Simulation summary

With PET-OMAD-S (machine-learned potential), we obtain for NaCl (001) (11.2 Å thick film) a surface energy per unit area of 0.17 J/m2. Experimentally, it has a surface energy of 0.3 J/m² ((001) face, extrapolated to 0 K, cleavage or contact angle). Calculations on the (100) surface of Mg3PdIn (C2/m) (10.2 Å film) with r2SCAN yield a surface energy per unit area of 0.74 J/m2.